Simulation summary

transition-state theory on rev-vdW-DF2//r2SCAN+rVV10 predicts that the reaction O-H* + TiBr4 → O-TiBr3* + HBr on methylated amorphous SiO₂ with 2.8 Si-CH₃/nm² and 1.4 OH/nm² (model of SiOCH) (1.45 nm² supercell, gas pressure 10 Pa) (remark: not checked against measurements; one patch of a glass that a learned potential made; the slab may have a lower form) has an EA (Arrhenius) for volatile product desorption at 250 °C of 0.20 eV and a log10 of the rate coefficient for desorption of the gaseous product in s⁻¹ at 250 °C of 12.0.